First-principles data

| Compound | Space group | System | Functional | Remark | Result | measured |
|---|---|---|---|---|---|---|
| CdSn2Te3 | I4/mmm | - | TPSS | - | electronic DOS in a window of about ±0.2 eV centered on the Fermi energy 0.180 states/eV per atom | - |
| CaAuZn2Ga | I4mm, #107 | - | DFT-r2SCAN | - | electronic DOS in a window of about ±0.2 eV centered on the Fermi energy 0.437 states/eV per atom; Hill shear modulus 19.88 GPa; Young's modulus (Voigt–Reuss–Hill average) 54.67 GPa; single-crystal elastic constant C11 90.26 GPa; single-crystal elastic constant C12 51.79 GPa; single-crystal elastic constant C13 69.65 GPa | - |
| CoPt3 | P4/nmm | - | optB88-vdW | - | electronic DOS in a window of about ±0.2 eV centered on the Fermi energy 1.431 states/eV per atom; spin polarization near EF -13.80 %; largest single-site spin moment (m_max) 1.768 Bohr magnetons | CoPt3 (L1_2 ordered, Pm-3m): ordered moment 1.64 μB (for Co, bulk, chemically ordered, polarized neutron scattering) |
| MgZr4InC2 | P-6m2, #187 | - | TPSS | - | electronic DOS in a window of about ±0.2 eV centered on the Fermi energy 0.610 states/eV per atom | - |
| IrAu5 | C2/m, #12 | - | LAK | - | electronic DOS in a window of about ±0.2 eV centered on the Fermi energy 0.346 states/eV per atom; spin polarization near EF -6.04 %; largest single-site spin moment (m_max) 0.903 Bohr magnetons | - |
| Hf3Mo2C3N2 | I4/mmm, #139 | - | DFT-HSE06 | - | electronic DOS in a window of about ±0.2 eV centered on the Fermi energy 0.338 states/eV per atom | - |
| PbSnZn2Se4 | R3m, #160 | - | DFT (LDA) | - | electronic DOS in a window of about ±0.2 eV centered on the Fermi energy 0.072 states/eV per atom | - |
| A15 trimolybdenum silicide | - | - | optB88-vdW | doubtful | electronic DOS in a window of about ±0.2 eV centered on the Fermi energy 0.508 states/eV per atom | - |
| layered perovskite Sr2VO4 | - | (100)-plane biaxial strain: -1.5%, cell clamped out of plane | OFR2 | - | electronic DOS in a window of about ±0.2 eV centered on the Fermi energy 0.305 states/eV per atom; spin polarization near EF 84.25 %; largest single-site spin moment (m_max) 0.820 Bohr magnetons | - |
| V2CO | P6_3/mmc, #194 | under +1.2% shear between [0001] and [1-100] | DFT-HSE06 | - | electronic DOS in a window of about ±0.2 eV centered on the Fermi energy 0.333 states/eV per atom; E_strain 0.375 meV per atom; shear stress σs 1.124 GPa | - |
| Ta3Au | Cmmm, #65 | under an applied pressure of 8 GPa | HSE12s | - | electronic DOS in a window of about ±0.2 eV centered on the Fermi energy 0.618 states/eV per atom; avg. Fermi velocity vF 4.771 10⁵ m/s; Hill shear modulus 64.34 GPa; Young's modulus (Voigt–Reuss–Hill average) 176.9 GPa; Poisson's ratio (Hill) 0.375; polycrystalline P-wave velocity 4.231 km/s | - |
| CoNiGe2Si2 | R3m, #160 | (0001) biaxial strain, ε = +1% | vdW-DF2 | - | electronic DOS in a window of about ±0.2 eV centered on the Fermi energy 0.265 states/eV per atom | - |
| Cd2InVAs4 | I-4, #82 | (001)-plane biaxial strain: +1.5%, cell clamped out of plane | TM | - | electronic DOS in a window of about ±0.2 eV centered on the Fermi energy 0.129 states/eV per atom | - |
| SnPt2S2Se4 | P3m1, #156 | [0001] axis strained uniaxially by +0.75% | rev-vdW-DF2 | - | electronic DOS in a window of about ±0.2 eV centered on the Fermi energy 0.134 states/eV per atom; E_strain 0.014 meV per atom; longitudinal stress in uniaxial tension (+) or compression (−) 0.170 GPa | - |
| FePd4Ni4 | C2/m | +1% biaxial strain in the (100) plane | DFT-HSE06 | doubtful: the cells may be in different spin or electronic states, so their differences needn't come from the stated change | electronic DOS in a window of about ±0.2 eV centered on the Fermi energy 0.303 states/eV per atom; spin polarization near EF -47.66 %; largest single-site spin moment (m_max) 3.613 Bohr magnetons | - |
| NbPt2Se4Te2 | Cm | +0.5% uniaxial strain along [010] | rev-vdW-DF2 | - | electronic DOS in a window of about ±0.2 eV centered on the Fermi energy 0.479 states/eV per atom; E_strain 0.168 meV per atom; longitudinal stress in uniaxial tension (+) or compression (−) 0.429 GPa | - |
| BaZrN2 | R-3m, #166 | (10-10) biaxial strain, ε = -0.8% | DFT-PBEsol | doubtful: the average over energy may be far from the value at the Fermi level itself, and can even change the other way | electronic DOS in a window of about ±0.2 eV centered on the Fermi energy 0.183 states/eV per atom | - |
| SnNi3S4 | P-43m, #215 | - | TASK | - | electronic DOS in a window of about ±0.2 eV centered on the Fermi energy 0.832 states/eV per atom | - |
| Hf3Ta3Si4 | Amm2 | +2% uniaxial strain along [100] | DFT-PBEsol | - | electronic DOS in a window of about ±0.2 eV centered on the Fermi energy 0.309 states/eV per atom; E_strain 3.825 meV per atom; longitudinal stress in uniaxial tension (+) or compression (−) 3.911 GPa | - |
| VNbFe4 | F-43m | - | rMS-RPBEl | doubtful | electronic DOS in a window of about ±0.2 eV centered on the Fermi energy 0.995 states/eV per atom; spin polarization near EF -16.71 %; largest single-site spin moment (m_max) 1.815 Bohr magnetons | - |
| Hf5In2N3 | R-3m | - | DFT-r2SCAN | - | electronic DOS in a window of about ±0.2 eV centered on the Fermi energy 0.330 states/eV per atom | - |
| Co2IrNi3Ga2 | P-4m2, #115 | (001) biaxial strain, ε = -0.75% | AM05 | - | electronic DOS in a window of about ±0.2 eV centered on the Fermi energy 0.905 states/eV per atom; spin polarization near EF -49.11 %; largest single-site spin moment (m_max) 1.456 Bohr magnetons | - |
| WC-type zirconium monotelluride | - | [1-100] axis strained uniaxially by +1.5% | v2-sregTM | doubtful: the average over energy may be far from the value at the Fermi level itself, and can even change the other way | electronic DOS in a window of about ±0.2 eV centered on the Fermi energy 0.161 states/eV per atom | - |
| NbPd2 | Immm, #71 | (001)-plane biaxial strain: +2.4%, cell clamped out of plane | DFT-HSE06 | - | electronic DOS in a window of about ±0.2 eV centered on the Fermi energy 0.501 states/eV per atom; avg. Fermi velocity vF 6.453 10⁵ m/s; E_strain 25.31 meV per atom; mean in-plane normal stress in the tension-positive convention 10.31 GPa | - |
| Si7C | Pm, #6 | - | DFT-r2SCAN | - | electronic DOS in a window of about ±0.2 eV centered on the Fermi energy 0.051 states/eV per atom | - |
| Pt4Rh | I4/m, #87 | - | DFT-r2SCAN | - | electronic DOS in a window of about ±0.2 eV centered on the Fermi energy 1.801 states/eV per atom | - |
| CaSb2RuO6 | R3, #146 | - | rVV10 | - | electronic DOS in a window of about ±0.2 eV centered on the Fermi energy 0.418 states/eV per atom; spin polarization near EF -97.95 %; largest single-site spin moment (m_max) 1.328 Bohr magnetons | - |
| Au3Cu4Si | P4/mmm, #123 | under an applied pressure of 9 GPa | WC | - | electronic DOS in a window of about ±0.2 eV centered on the Fermi energy 0.299 states/eV per atom | - |
| V2CrMn | P4/mmm, #123 | - | DFT-HSE06 | - | electronic DOS in a window of about ±0.2 eV centered on the Fermi energy 0.516 states/eV per atom; avg. Fermi velocity vF 5.016 10⁵ m/s | - |
| Ta5Rh4Co | P4/mmm, #123 | - | rMS-RPBEl | - | electronic DOS in a window of about ±0.2 eV centered on the Fermi energy 0.785 states/eV per atom | - |
| HgGaSe2 | I4/mcm, #140 | under an applied pressure of 6 GPa | DFT-r2SCAN | - | electronic DOS in a window of about ±0.2 eV centered on the Fermi energy 0.399 states/eV per atom | - |
| In2SnGeTe4 | P2/m, #10 | - | WC | - | electronic DOS in a window of about ±0.2 eV centered on the Fermi energy 0.438 states/eV per atom | - |